tetragonal YHfNi (P4/nmm) by DFT-HSE06 (remark: doubtful: it includes the strain energy of another functional's geometry) → enthalpy of formation -0.3 eV atom⁻¹
cubic K2NaCrF6 (Fm-3m), neutral potassium monovacancy, 30-atom supercell by PBEsol+U → calculated widest band gap in the vicinity of the Fermi level 3.068 eV, calculated E_LUMO − E_HOMO 0.000 eV
monoclinic In2AlP2As (Cm), neutral phosphorus monovacancy (site 3 of 4), 36-atom cell, chemical potentials of the pure elements by DFT-HSE06 (remark: doubtful: it includes the strain energy of another functional's geometry) → defect formation energy 3.2 eV
tetragonal Mg4ZrAg5 (P4/mmm), (101) face, 12.4 Å thick film by GAM (remark: doubtful) → density of states N(E) averaged over approximately E_F ± 0.2 eV 0.497 states/eV per atom
monoclinic ordered Hg0.25Zn0.75Te (Pm), neutral tellurium monovacancy (site 3 of 4), 32-atom supercell by revPBE0 → calculated widest band gap in the vicinity of the Fermi level 2.321 eV, calculated E_LUMO − E_HOMO 2.321 eV
rhombohedral PdZnF6 (R-3), (11-20) face, 12.5 Å thick film by HISS → ionization potential 11.4 eV
orthorhombic Sc2AsPO8 (Amm2) by DFT-PBEsol → shear modulus (VRH average) 52.81 GPa, Hill Young's modulus E_H 132.1 GPa, highest Gamma-point phonon wavenumber of the calculated cell 1077 1/cm, formation energy referenced to the Cmcm phases of ScPO4 and ScAsO4 6.921 meV atom⁻¹, Poisson's ratio (Voigt–Reuss–Hill average) 0.251, longitudinal wave speed c_L in a polycrystal 6.591 km/s
L12 FePd3 (Pm-3m), Bi substituting for Pd, 1 in 24 by DFT-HSE06 (remark: doubtful: it includes the strain energy of another functional's geometry) → ΔE_sub -0.1 eV
Ca2Pt3PdAl4 (P-4m2), neutral Pt vacancy (4-fold site), 40-atom cell, from the pure elements by DFT-PBEsol → defect formation energy 2.1 eV
orthorhombic Sr2Ag3ZnAl4 (C222), indium substitutional on silver (4-fold site), site fraction 1/9 by AM05 → density of states N(E) averaged over approximately E_F ± 0.4 eV 0.452 states/eV per atom
orthorhombic Ag2In (Pnma), neutral indium on the silver site (site 1 of 2), 24-atom simulation cell, Ag-rich chemical potentials by PET-OMat-S (machine-learned potential) → defect formation energy 0.4 eV
cubic MnCoPtGa (F-43m) by DFT (LDA) (remark: doubtful: it includes the strain energy of another functional's geometry) → enthalpy of formation -0.3 eV atom⁻¹
rhombohedral Ca4Pt4SiGe3 (R3) by DFT-r2SCAN → B_0 85 GPa
rhombohedral SrIn2SnO6 (R3), calcium substitutional on strontium, site fraction 1/4 by SevenNet-l3i5+D3(BJ) (machine-learned potential) → ΔE_sub -0.3 eV
cubic Ir3Sn7 (Im-3m), iron substitutional on iridium, site fraction 1/12 by SevenNet-0 (machine-learned potential) → ΔE_sub 0.9 eV
tetragonal Zr4RhGa (I422), (100) face, 9.9 Å thick film by HSE12 (remark: doubtful: it includes the strain energy of another functional's geometry) → E_surf 1.9 J/m^2
orthorhombic CaNiGa2 (Cmcm), (110) face, 11.2 Å thick film by DFT-PBEsol → density of states N(E) averaged over approximately E_F ± 0.2 eV 0.511 states/eV per atom
monoclinic GaSi2GeC3N (Pm) by rev-vdW-DF2 → directional harmonic mean hole mass ⟨1/m_h*⟩⁻¹ 0.571 m0
monoclinic diyttrium triselenide (C2/m), neutral selenium monovacancy (site 1 of 2), 30-atom supercell by DFT-PBEsol (remark: doubtful: the moment doesn't fit the electron count, so bands are partly filled on this k-mesh) → M_tot per cell 1.044 μB, largest atomic spin magnetic moment 0.070 μB
monoclinic Hf2ZrSe6 (C2/m), free-standing 2D crystal, number of layers: 2 by r²SCAN+D3(BJ) → cleavage energy 0.4 J/m^2
1T-ZrTe2 (P-3m1), Pb substituting for Zr, 25% Pb by DFT (LDA) → density of states N(E) averaged over approximately E_F ± 0.4 eV 0.535 states/eV per atom
MnPt2Al, (110) film, about 12 Å thick, with Zn for the outermost Al by DFT-r2SCAN → workfunction 4.6 eV
monoclinic Ge6SiC (Cm), (010) face, 3.8 Å thick film by DFT-HSE06 → ionization potential 5.2 eV
tetragonal La2Rh3AlSi4 (P-4m2) by DFT-r2SCAN → a-axis length 4.193 Å, lattice parameter c 10.21 Å